Computed values

Within r²SCAN+D3(BJ), ZrHfCu$_{4}$Se$_{6}$ [#6] (under uniaxial strain of +1.6% in the [010] direction) is found to have a lattice parameter a of 6.918 Å, a unit-cell parameter b of 3.817 Å, a unit-cell edge length c of 9.927 Å, a volumetric mass density of 6.436 g/cm^3, a nearest-neighbor distance averaged over all atoms of 2.467 Å and a shortest bond length from Se to its first coordination sphere of 2.445 Å.
Within evGW0@r²SCAN, weberite-type NbLa$_{3}$O$_{7}$ [#62] (+2.4% equibiaxial strain in (100)) is found to have a calculated direct band gap of 5.098 eV.
Within LDA, Ga2TeS [P-3m1] (+1.6% uniaxial strain along [1-100]) is found to have a calculated band-gap energy of 0.00 eV.
Within PET-OMat-S (machine-learned potential), NiVSi [#62] (-1% equibiaxial strain in (010)) is found to have a volume per atom of 12.1 Å³ per atom.